Computed values

α-silicon nitride, Sr-for-Si substitution, Wyckoff position 6c at (0.08, 0.51, 0); DD-RSH-CAM; photoluminescence linewidth at room temperature for recombination of a conduction-band electron with the defect in charge state -1 0.74 eV
Li16Ta2ON8 in R-3, (0001) facet, 3 Li termination above 3 N; r²SCAN; calculated energy gap at the surface 2.66 eV
strontium gallate in P21/c, H interstitial, optimal growth conditions for forming the defect; r2SCAN with HSE06 band edges; defect formation energy at mid-gap 0.21 eV
indium gallium zinc oxide in R3m, Si-for-Ga substitution, optimal growth conditions for forming the defect; r2SCAN with HSE06 band edges (remark: further charges may be stable); defect formation energy at mid-gap -0.48 eV